DFT results

Compound	Symmetry	Theory	V/N [Å³/atom]
Zr2Ni3	Cmce	r²SCAN	15
Co1 Ni1 Y3	C2/m, monoclinic	r²SCAN	23
zinc-blende GaBi	F-43m	r2SCAN+rVV10	32
Br6 Mn2 V1	C2/m, monoclinic	r2SCAN+U+rVV10	26
BaMg2ZnGa	I4mm	r²SCAN	26
Fe3 Ir1	R-3m, rhombohedral	r²SCAN	13
Al12 Ba6 Bi2 O27	R3, rhombohedral	r²SCAN	15
Al1 Ba2 Np1 Te5	Cmc2₁, orthorhombic	r2SCAN+rVV10	36
orthorhombic CaHfO₃	Pnma, orthorhombic	r²SCAN	13
Ni1 Pt5 Zn2	Pbam, orthorhombic	r²SCAN	14
B4 Nb2 Sc1	Immm, orthorhombic	r²SCAN	11
Ba2 Pd6 Si1 Sn1	C2/m, monoclinic	r²SCAN	23
ScPd2Sn2	Pmmn	r²SCAN	20
C₂₈H₂₄CoN₄O₁₀	P-1, triclinic	r2SCAN+rVV10	9
Ca5 Y1	P2/m, monoclinic	r²SCAN	41
Mg2 S8 Ti3 V1	Cm, monoclinic	r²SCAN	20
In1 Mo1 O4 Zn1	Imma, orthorhombic	r2SCAN+U	12
Co1 La2 O5 Rb1	P4/mbm, tetragonal	r2SCAN+U	15
Al1 Mn1 Rb1 Te3	Cmcm, orthorhombic	r2SCAN+rVV10	32
Y5In2Bi2	Cmce	r2SCAN+rVV10	29
Fe1 Ir1 Mg2 O6	R3, rhombohedral	r2SCAN+U	10
Ni2Pt8Zn	C2/m	r²SCAN	14
B2 O12 Pb6 W1	Cmcm, orthorhombic	r2SCAN+rVV10	16
C₁₉H₁₃ClN₂	P-1, triclinic	r2SCAN+rVV10	10
N7 Th2 U2	Fd-3m, cubic	r²SCAN	15
In1 K2 Np1 O6	Fm-3m, cubic	r²SCAN	15
Ba1 Np1 S3	Pnma, orthorhombic	r2SCAN+rVV10	28
Al4 Ba1 Rh1 Si2	P4/mmm, tetragonal	r²SCAN	19
Cu1 F8 In1 Li2	Cmmm, orthorhombic	r²SCAN	11
Rh12 V6 Zn1	R-3, rhombohedral	r²SCAN	14
Sc1 Te6 Y3	R-3, rhombohedral	r2SCAN+rVV10	35
PbCdGeO5	C2/c	r²SCAN	14